| Compound | Symmetry | Method | Result |
|---|---|---|---|
| Nb2Mn3Pt4 | C2/m | DFT (r2SCAN) | product of resistivity and electron mean free path along the least favourable axis 42.5 ×10⁻¹⁶ Ω m² |
| ScFeCoSi2 | I-4m2 | DFT (r2SCAN) | bulk modulus 170 GPa |
| Na3B5O8S | P21/c | DFT (r2SCAN) | effective electron mass at 17° to the [101] direction 0.47 m₀; electron effective mass along b 0.59 m₀; effective electron mass at 19° to the [10−1] direction 0.67 m₀ |
| Nb13Pd3 | Amm2 | DFT (r2SCAN) | Drude plasma energy ħΩ_p 3.85 eV; rms Fermi velocity ⟨v_F²⟩^(1/2) 3.46 ×10⁵ m/s; product of electrical resistivity ρ and carrier mean free path λ 12.4 ×10⁻¹⁶ Ω m²; lowest free-carrier plasma energy 3.57 eV; ωp,max 4.00 eV; product of bulk resistivity and mean free path (ρ0λ) along the optimal axis 11.4 ×10⁻¹⁶ Ω m² |